Computed values

Crystal, Symmetry, System, Functional, Remark, Result
Nb4AlC2, Cmcm, "Cd substituting for Al, 1 in 4", PET-OMAD-S (machine-learned potential), -, ΔE_sub 1.37 eV
Hf2S4Se2Zr, Cm, "2D form, number of layers: 2", r2SCAN+rVV10, doubtful, E_vac − E_VBM 6.22 eV
Cr2FeSe4, C2/m, -, LDA, -, magnetic moment 1.33 μB/atom
CN7Zr8, P4/mmm, "neutral vacant N site (Va_N) (site 2 of 4), 32-atom supercell, referenced to the pure elements", PBEsol, -, formation enthalpy 3.61 eV